Simulation summary

According to rev-vdW-DF2, atomic O adsorbed on Ir(111) precovered with 2.9 PF3 per nm² (1.03 nm² cell) has a nearest surface Ir distance from adsorbate O of 2.03 Å.